Task: estimate the DFT (r2SCAN) result for In5N4P in R3m, rhombohedral (remark: without LO-TO splitting).
Answer: highest Γ-point phonon frequency 568 cm-1

Task: estimate the WC result for B2PAs in P-4m2 (at 12 GPa).
Answer: calculated min. direct gap 1.343 eV

Task: estimate the DFT-PBEsol result for rubidium sodium lutetium fluoride (Rb2NaLuF6) in I4/m, tetragonal.
Answer: calculated min. direct gap 5.731 eV

Task: estimate the PET-MAD-S 1.6 (machine-learned potential) result for the Cu-In-Sn compound Cu10InSn in C2/m, monoclinic ((010) biaxial strain, ε = -1.6%) (remark: without LO-TO splitting).
Answer: highest Γ-point phonon frequency 239 cm-1